Calculated properties

- Hf1 Zn1 Zr4 (#123), (100) plane strained biaxially by +1.5%: vdW-DF-cx electronic DOS in a window of about ±0.2 eV centered on the Fermi energy 1.326 states/eV per atom
- Mg2Zn5Se2Te5 (R3m), on the lattice of Mg2Cd5Se2Te5: PBEsol hole eff. mass (directional harmonic avg.) 0.185 mₑ
- Al3 Co4 Si1 (#123), under an applied pressure of 2.5 GPa: LDA net magnetic moment μ 0.08 μ_B/atom
- Al3 Co1 Cu8 Ti4 (#123), (001) plane strained biaxially by -0.8%: r2SCAN (remark: doubtful) strain-induced change in total energy 0.668 meV atom⁻¹, average in-plane stress (tensile positive) -1.116 GPa
- Ba2 Cd1 Sb2 (#36): WC volume 36.3 A^3/atom
- Ti4CoSe8 (C2/m): r2SCAN electronic DOS in a window of about ±0.4 eV centered on the Fermi energy 0.443 states/eV per atom, spin polarization near the Fermi level -21.36 %, maximum local spin moment 1.912 μ_B
- C4H12P10S8 (#2): rVV10 conduction-band effective mass 1.19 mₑ
- GdHgAsO (P4/nmm): MACE-MPA-0 (machine-learned potential) Voigt–Reuss–Hill shear modulus 24.38 GPa, Young's modulus E in the Hill approximation 67.23 GPa, stiffness matrix element C11 153.3 GPa, stiffness matrix element C12 78.19 GPa, stiffness matrix element C13 61.74 GPa, stiffness matrix element C33 129.1 GPa
- Ir4As4TeS3 (R3): MACE-MPA-0+D3(BJ) (machine-learned potential) lowest Γ-point phonon frequency excluding acoustic modes (imaginary reported as negative) 105.9 cm⁻¹
- Ti1 W1 (#131): PBEsol volume 15.7 A^3/atom
- CoTe5 (Cmmm): vdW-DF3-opt2 (remark: doubtful) electronic DOS in a window of about ±0.2 eV centered on the Fermi energy 0.401 states/eV per atom
- HgIn4P4Se (R3m), on the lattice of HgIn4P4S: TPSS calculated band gap 0.48 eV
- Al7 Co1 Mo1 Ta2 (#8): vdW-DF-C09 (remark: doubtful: it includes the strain energy of another functional's geometry) E_form -0.22 eV/atom
- I3 Lu1 (#176), sheared by +3.6% between the [0001] and [11-20] axes: r²SCAN+D4 calculated band gap 2.78 eV; vs experimental value: unstrained I3 Lu1 (R-3): band gap = 4.2 eV
- Fe2P2O7 (C2/m), +1% uniaxial strain along [010], other dimensions held: LDA (remark: doubtful: the gap is so narrow that the bands may be crossed or inverted) calculated band gap 0.03 eV
- Co1 Se5 Ta1 (#63), +0.75% [100] uniaxial strain: r²SCAN+rVV10 volume 20.9 A^3/atom
- Ba2 Bi2 O5 (#14), +1.5% [010] uniaxial strain: LDA hole eff. mass (directional harmonic avg.) 1.495 mₑ
- Al1 Co1 Ni1 (#107): AM05+SOC electronic DOS in a window of about ±0.2 eV centered on the Fermi energy 1.419 states/eV per atom, maximum local spin moment 0.608 μ_B, largest orbital moment magnitude on any atom 0.026 μ_B
- Hg1 Sc4 Zr1 (#123): r2SCAN mass per unit volume 5.549 g/cc, mean nearest-neighbor separation 3.118 Å, a 3.258 Å, length of lattice vector c 13.29 Å, average of the 12 shortest interatomic distances from the Hg site 3.107 Å
- ordered In0.6Al0.2Ga0.2P0.4As0.6 (#6), -0.8% [001] uniaxial strain: r2SCAN volume 25.0 A^3/atom
- As2 Cs1 Mg3 P1 Zn1 (#25), (010) plane strained biaxially by -0.5%: PBEsol calculated lowest direct band-gap energy E_dir 0.912 eV
- ordered IrNiCuAl0.5Ga2.5 (#107): PBEsol volume 12.9 A^3/atom
- Dy2 Pt3 Re1 Si4 (#115): HSE12 electronic DOS in a window of about ±0.2 eV centered on the Fermi energy 0.241 states/eV per atom, spin polarization near the Fermi level -1.55 %, maximum local spin moment 5.058 μ_B
- Cr1 Pt6 V1 (#123), (001) plane strained biaxially by +1.5%: LDA electronic DOS in a window of about ±0.2 eV centered on the Fermi energy 1.026 states/eV per atom, spin polarization near the Fermi level 56.38 %, maximum local spin moment 2.933 μ_B